bare W(110), Mo atom (bonded to 5 Cl, and to 2 W of the surface) of intact adsorbed MoCl5, coverage 0.88 per nm² | r2SCAN ΔSCF on r2SCAN+rVV10 geometries (remark: its lab check passed, but had no case like this; may be in another magnetic state; its calibration, in a metal, may not carry over; at best metastable, as a reacted form is lower; less sure for a transition metal in a compound) | BE(Mo 3d5/2) relative to the Fermi edge with single-line experimental calibration 227.90 eV
bare Mo(110), surface Mo atom (bonded to 10 Mo, and to O of the adsorbate; 0.1 Å above the adsorbate-free surface's top heavy atom; one of 6 alike) beside reacted H2O2 (split into 2 × OH (on Mo)), coverage 0.89 per nm² | PBEsol ΔSCF on r2SCAN+rVV10 geometries (remark: other products may be lower) | BE(Mo 3d5/2) relative to the Fermi edge with single-line experimental calibration 227.82 eV | binding energy offset of the molybdenum 3d5/2 photoemission peak from the substrate's own peak -0.08 eV
amorphous InGaZnO₄ with a surface OH density of 6.9 nm⁻², Mo atom (bonded to 2 O and 2 Cl, and to 2 O of the surface) of intact adsorbed MoO2Cl2, surface coverage 0.86 nm⁻² | HSE06 ΔSCF on r2SCAN+rVV10 geometries (remark: its lab check passed, but had no case like this; one small patch, and a learned potential made the glass; the surface is metastable, as it has a lower form; partly dissociated, with a bond stretched by over 18%; its calibration, in a metal, may not carry over; at best metastable, as a reacted form is lower; a bond of the surface opens; less sure, as electrons probably drifted into a level that the hole pulls down; functionals disagree widely; less sure for a transition metal in a compound) | Mo 3d5/2 BE (vs. E_vac of the adsorbate-free surface, one-point calibration to experiment) 238.05 eV
bare anatase TiO2(101), Mo atom (in Cl3MoO; bonded to O and 3 Cl, and to O of the surface) of reacted MoOCl4 (split into Cl3MoO (on O and Ti) and Cl (on Ti)), coverage 0.86 per nm² | r2SCAN ΔSCF on r2SCAN+rVV10 geometries (remark: its lab check passed, but had no case like this; its calibration, in a metal, may not carry over; other products may be lower; less sure, as electrons probably drifted into a level that the hole pulls down; functionals disagree widely; less sure for a transition metal in a compound) | Mo 3d5/2 BE (vs. E_vac of the adsorbate-free surface, one-point calibration to experiment) 238.30 eV
m-HfO₂(010) between two Mo(110) contacts (5.6 extra O/nm²), Mo atom (bonded to 10 Mo at 2.57 to 3.19 Å and 1 Hf at 3.52 Å; in the electrode's outer plane) in a stack | LAK ΔSCF on r2SCAN geometries (remark: atoms' shifts narrowly missed their lab check; one small model of the interface) | Mo 3d5/2 XPS peak position in binding energy (E_F = 0, calibrated to one measured peak) 227.82 eV | Mo 3d binding energy shift relative to the average peak position in the electrode interior -0.37 eV
hydroxylated cubic bixbyite Y₂O₃(111) (3.1 bridging OH/nm²), Mo atom (in ClMoO2; bonded to 2 O and Cl, and to O of the surface) of the adsorbed product of the step O-H* + MoO2Cl2 → O-MoO2Cl* + HCl, surface coverage 0.52 nm⁻² | r2SCAN ΔSCF on r2SCAN+rVV10 geometries (remark: its lab check passed, but had no case like this; its calibration, in a metal, may not carry over; the product may have lower forms; less sure, as electrons probably drifted into a level that the hole pulls down; functionals disagree widely; less sure for a transition metal in a compound) | Mo 3d5/2 BE (vs. E_vac of the adsorbate-free surface, one-point calibration to experiment) 236.87 eV
pristine Pt(111), Mo atom (in ClMoO2; bonded to 2 O and Cl, and to 2 Pt of the surface) of the adsorbed product of the step MoO2Cl2 → MoO2Cl* + Cl*, surface coverage 0.94 nm⁻² | r2SCAN ΔSCF on r2SCAN+rVV10 geometries (remark: its lab check passed, but had no case like this; the program warned about the relaxation's electronic state; its calibration, in a metal, may not carry over; the product may have lower forms; less sure for a transition metal in a compound) | BE(Mo 3d5/2) relative to the Fermi edge with single-line experimental calibration 229.89 eV
(0001) surface of β-Si₃N₄ with NH₂ and NH coverages of 6.0 and 6.0 nm⁻², Mo atom (in C10H24MoN3; bonded to 3 N, and to N of the surface) of the adsorbed product of the step N-H* + Mo(NtBu)2(NMe2)2 → N-Mo(NtBu)2(NMe2)* + HNMe2, surface coverage 0.67 nm⁻² | HSE06 ΔSCF on r2SCAN+rVV10 geometries (remark: its lab check passed, but had no case like this; its calibration, in a metal, may not carry over; the product may have lower forms; less sure for a transition metal in a compound) | Mo 3d5/2 BE (vs. E_vac of the adsorbate-free surface, one-point calibration to experiment) 235.01 eV